compound  space group  system  functional  remark  result
rhombohedral sodium bifluoride  R-3m  at 4 GPa  GLLB-SC  -  calculated band gap 13.56 eV
face-centered cubic lithium  -  +3.6% biaxial strain in the (110) plane  DFT-r2SCAN  doubtful  energy relative to the unstrained cell 3.419 meV/atom